{"compound": "Y4N3", "space_group": "I4/mmm", "method": "r2SCAN meta-GGA", "reflectance (450 nm) [%]": 28, "reflectance (550 nm) [%]": 19, "reflectance (633 nm) [%]": 23, "reflectance (650 nm) [%]": 22}
{"compound": "V4O5F7", "space_group": "P1", "method": "r²SCAN+U", "volume [Å³/atom]": 12}
{"compound": "AuCuBa₂", "space_group": "#26", "method": "r2SCAN meta-GGA", "width of hyperbolic range [eV]": 0.00, "mean interband ε2 from 800 to 2500 nm": 31}
{"compound": "ThRb₂F₇", "space_group": "#15", "method": "r2SCAN meta-GGA", "nearest neighbours (F–F) [Å]": 1.99, "nearest neighbours (Th–F) [Å]": 2.24, "nearest neighbours (Rb–F) [Å]": 2.78}
{"compound": "Ag₃Sb₂F₁₈", "space_group": "#14", "method": "r²SCAN+rVV10", "mean Bader charge (Ag) [e]": 1.51, "mean Bader charge (Sb) [e]": 3.40, "mean Bader charge (F) [e]": -0.63}
{"compound": "Al₅Ga₃Ca₂", "space_group": "#72", "method": "r2SCAN meta-GGA", "electrons per atom (filled shells, Ga 4s)": 1.1, "band centre from the Fermi level (filled shells, Ga 4s) [eV]": -7.09, "electrons per atom (filled shells, Ga 4p)": 2.6, "band centre from the Fermi level (filled shells, Ga 4p) [eV]": -3.41, "electrons per atom (filled shells, Al 3p)": 2.3, "band centre from the Fermi level (filled shells, Al 3p) [eV]": -3.78}
{"compound": "Ir₇Y₃B₂", "space_group": "#166", "method": "r2SCAN meta-GGA", "states at the Fermi level [per eV per atom]": 0.85}
{"compound": "Sc₂BaSb₂", "space_group": "#139", "method": "r²SCAN+rVV10", "site moments (Ba) [μB]": 0.06, "site moments (Sc) [μB]": 0.51, "site moments (Sb) [μB]": -0.05}